Simulation summary

TiN (titanium nitride) (Fm-3m, cubic), brittle cleavage along a (100) sheet of P solutes occupying N lattice sites, 2.79 P/nm² (1 per 4 in-plane primitive cells), charge-neutral cell, cleaved between planes 2.12 Å apart, Ti and N in the outermost layer of both faces by r²SCAN => normal traction Tn at rigid opening δ = 0.25 Å 25.1 GPa, normal traction Tn at rigid opening δ = 0.38 Å 27.2 GPa, normal traction Tn at rigid opening δ = 0.45 Å 26.7 GPa, normal traction Tn at rigid opening δ = 0.65 Å 22.5 GPa, normal traction Tn at rigid opening δ = 0.9 Å 15.6 GPa, normal traction Tn at rigid opening δ = 1.4 Å 6.78 GPa
Ti (titanium) (P63/mmc, hexagonal), decohesion between adjacent (11-20) planes, fracture between adjacent planes of atoms initially 1.47 Å apart by r²SCAN (remark: in r2SCAN the structure is unstable, or nearly so, even before it's strained; r2SCAN probably overstates the clean faces' magnetism) => normal traction Tn at rigid opening δ = 1.9 Å 11.5 GPa, normal traction Tn at rigid opening δ = 2.6 Å 6.38 GPa, normal traction Tn at rigid opening δ = 3.6 Å 2.19 GPa
Ru (P63/mmc), cleavage through a sheet of Cu on Ru sites in the (0001) plane, 7.9 Cu per nm² or 1 per 2 primitive cells of the plane, neutral cell, cut between atomic planes 2.13 Å apart by r²SCAN (remark: r2SCAN probably overstates the clean faces' magnetism) => normal traction Tn at rigid opening δ = 2.2 Å 6.09 GPa
TiSi2 (Fddd), cleavage on the (111) plane, C54 structure, axes b < a < c, cut between atomic planes 0.93 Å apart, with Si outermost on both sides by r²SCAN (remark: r2SCAN probably overstates the clean faces' magnetism) => normal traction Tn at rigid opening δ = 0.15 Å 15.4 GPa, normal traction Tn at rigid opening δ = 0.3 Å 24.2 GPa, normal traction Tn at rigid opening δ = 0.45 Å 28.2 GPa, normal traction Tn at rigid opening δ = 0.6 Å 29.1 GPa, normal traction Tn at rigid opening δ = 0.8 Å 27.6 GPa, normal traction Tn at rigid opening δ = 1.05 Å 23.5 GPa
Cu (copper) (Fm-3m, cubic), cleavage along a (100) plane decorated with H interstitials, H coverage 3.92 atoms nm⁻² or 1 per 4 primitive 1×1 cells, no net cell charge, cleavage through a 1.79 Å interlayer gap by r²SCAN => normal traction Tn at rigid opening δ = 0.25 Å 16.6 GPa, normal traction Tn at rigid opening δ = 0.45 Å 21.1 GPa, normal traction Tn at rigid opening δ = 0.55 Å 21.5 GPa, normal traction Tn at rigid opening δ = 0.65 Å 21.2 GPa, normal traction Tn at rigid opening δ = 0.9 Å 18.4 GPa, normal traction Tn at rigid opening δ = 1.4 Å 11.5 GPa
Mo (molybdenum) (Im-3m, cubic), cleavage along a (100) plane decorated with N interstitials, N coverage 2.52 atoms nm⁻² or 1 per 4 primitive 1×1 cells, no net cell charge, cleavage through a 1.58 Å interlayer gap by r²SCAN (remark: r2SCAN probably overstates the clean faces' magnetism) => normal traction Tn at rigid opening δ = 0.25 Å 30.9 GPa, normal traction Tn at rigid opening δ = 0.45 Å 38.5 GPa, normal traction Tn at rigid opening δ = 0.57 Å 39.5 GPa, normal traction Tn at rigid opening δ = 0.65 Å 39.1 GPa, normal traction Tn at rigid opening δ = 0.9 Å 35.2 GPa, normal traction Tn at rigid opening δ = 1.4 Å 24.8 GPa
ZrO2 (zirconia) (P42/nmc, tetragonal), decohesion between adjacent (101) planes, tetragonal phase, both surfaces O-terminated, cleaved across a 1.17 Å interplanar gap by r²SCAN => normal traction Tn at rigid opening δ = 0.15 Å 17.9 GPa, normal traction Tn at rigid opening δ = 0.3 Å 24.0 GPa, normal traction Tn at rigid opening δ = 0.39 Å 24.7 GPa, normal traction Tn at rigid opening δ = 0.45 Å 24.4 GPa, normal traction Tn at rigid opening δ = 0.6 Å 22.0 GPa, normal traction Tn at rigid opening δ = 0.8 Å 17.7 GPa